Computed values

NaYZn(SO4)3 [R3c] / r2SCAN / VB1–VB2 splitting 0.00 eV
LiBiHfS₄ [Imma] / r2SCAN / VB1–VB2 splitting 0.13 eV
Ba₆Y₂Al₄O₁₅ [P2/c] / r2SCAN / VB1–VB2 splitting 0.00 eV
NaCdAlCl₆ [P312] / r2SCAN+rVV10 / VB1–VB2 splitting 0.00 eV
barium orthotellurate [P2₁/c] / r2SCAN / VB1–VB2 splitting 0.00 eV
Cs₃At₂Br [P3̄m1] / r2SCAN+rVV10 / VB1–VB2 splitting 0.00 eV
Cs2Ca3(SO4)4 [P21/c] / r2SCAN / VB1–VB2 splitting 0.00 eV
LiAcTh₂N₄ [Cmcm] / r2SCAN / VB1–VB2 splitting 0.07 eV
TlPSe₂S [Immm] / r2SCAN+rVV10 / VB1–VB2 splitting 0.11 eV
C₁₈H₁₀N₂O [P1̄] / r2SCAN+rVV10 / VB1–VB2 splitting 0.09 eV
Cs2NaInBr4 [P2/m] / r2SCAN+rVV10 / VB1–VB2 splitting 1.61 eV
epsilon-gallium telluride / r2SCAN+rVV10 / VB1–VB2 splitting 0.99 eV
TlZn(SO₄)Cl [P2₁/c] / r2SCAN / VB1–VB2 splitting 0.00 eV
ScSbTe₃ [Pnma] / r2SCAN+rVV10 / VB1–VB2 splitting 0.00 eV
Cs₄LaPm₃Se₈ [R3̄m] / r2SCAN+rVV10 / VB1–VB2 splitting 0.00 eV
C₁₆H₁₆Cl₂O₂Sn [Cc] / r2SCAN+rVV10 / VB1–VB2 splitting 0.00 eV
C₃₈H₁₈O₁₂S₂ [P1̄] / r2SCAN+rVV10 / VB1–VB2 splitting 0.00 eV
CaLu2O4 [Fd-3m] / r2SCAN / VB1–VB2 splitting 0.00 eV
BiAuBr₆ [P1̄] / r2SCAN+rVV10 / VB1–VB2 splitting 0.01 eV
perovskite potassium zinc fluoride [Pm3̄m] / r2SCAN / VB1–VB2 splitting 0.00 eV
KLaSi(CN2)4 [P21212] / r2SCAN / VB1–VB2 splitting 0.04 eV
SrBe6ON4 [C2/c] / r2SCAN / VB1–VB2 splitting 0.00 eV
SrSn₂Se₄ [Pnma] / r2SCAN+rVV10 / VB1–VB2 splitting 0.00 eV
C₁₈F₁₆ [P1̄] / r2SCAN+rVV10 / VB1–VB2 splitting 0.23 eV